Simulation summary

When Ti₂Pd₃(1 0 0) (space group #63) (7.0 Å thick layer) is calculated with HSE (remark: doubtful: it includes the strain energy of another functional's geometry), the surface energy is 1.9 J/m².
We ran HSE12s on CsAu₂P(0 1 0) (space group #63) (7.2 Å thick layer) and found that its ionization energy is 3.4 eV.
We ran HISS on Sr₂PdAg(1 1 0) (space group #225) (5.3 Å thick layer) (remark: doubtful) and found that its work function is 2.3 eV.
We ran r²SCAN on Bi substituting for Se (site 1 of 9) in Hf3Zr2SSe9 (space group P3m1) (1 in 36) (remark: doubtful: it includes the strain energy of another functional's geometry) and found that its substitution energy is 2.8 eV.
When La₄Hf₂TiO₁₂ (space group #148) is calculated with r²SCAN, the hole mass (harmonic mean over directions) is 1.197 m_e and the energy of mixing from La4Ti3O12 and La4Hf3O12 in the R-3 structure is 11.83 meV/atom.
When CsVSSe₂ (space group #2) is calculated with r2SCAN+rVV10, the magnetic moment is 0.2 μB per atom.
When C substituting for Se in Zr3Se2 (space group I4/mmm) (6.25% C) is calculated with r²SCAN, the lattice constant a is 3.610 Å, the lattice constant c is 16.86 Å, the mean distance from the doped site to its 5 nearest neighbours is 2.326 Å and the change in volume per atom is -1.749 %.
We ran r2SCAN+D4 on neutral interstitial O in infinite-layer CaCuO₂ (32-atom simulation cell) and found that its density of states within about 0.4 eV of the Fermi level is 0.193 states/eV per atom.
We ran HISS on the (0001) surface of Ta2Co3Au2 (space group R-3m) (6.6 Å film) and found that its density of states within about 0.2 eV of the Fermi level is 0.315 states/eV per atom, its spin polarisation near the Fermi level is 18.40 % and its largest spin moment on one atom is 2.263 μB.
When MgTaCu₄ (space group #216) is calculated with GGA-PBEsol, the volume is 13 Å³ per atom.
We ran SevenNet-0 (machine-learned potential) on Cs2Cd2OSe2 (space group P-1) and found that its volume is 31 Å³ per atom.
When Ir-site Zn in MnFeIrAl (space group #160) (1 in every 8 substituted) is calculated with r²SCAN, the density of states within about 0.4 eV of the Fermi level is 0.635 states/eV per atom and the largest spin moment on one atom is 3.690 μB.
When cubic perovskite BaMoO₃ is calculated with HISS, the density of states within about 0.4 eV of the Fermi level is 0.301 states/eV per atom.
We ran vdW-DF2 on a neutral interstitial O atom in Au₃Ag₇Sn (space group #156) (33-atom simulation cell, with respect to the elemental phases) (remark: doubtful: it includes the strain energy of another functional's geometry) and found that its formation energy is -0.5 eV.
When ZrTi₄Co(1 1 0) (space group #123) (4.2 Å thick layer) is calculated with r²SCAN, the magnetic moment is 0.0 μB per atom.
We ran LDA on a nanosheet of TeSe₂ (space group #12) (4-layer-thick film) and found that its hole mass (harmonic mean over directions) is 0.240 m_e.